DFT results

a proton bound to O at the 180° domain wall on (100) in tetragonal BaTiO3, with a and b clamped to SrTiO3, charge +1, defect at (0, 0.5, 0.5) of the non-polar parent's cell, one defect per 65 Å² of wall, wall moving held flat by r2SCAN on r2SCAN+rVV10 geometries (remark: not checked against measurements) => barrier to domain-wall motion in the defect-free reference, same wall area 0.312 eV
a single Ru adatom on one layer of pseudomorphic Pd on Ru(0001) by transition-state theory on RPBE with r2SCAN+rVV10's prefactor (remark: not checked against measurements; the added element's arrangement is assumed; only a scale, as the barrier is under 3 kT) => k_hop per path along the easiest direction (T = 250 °C) 1.5e+11 s⁻¹, k_hop per path along the easiest direction (T = 400 °C) 2.6e+11 s⁻¹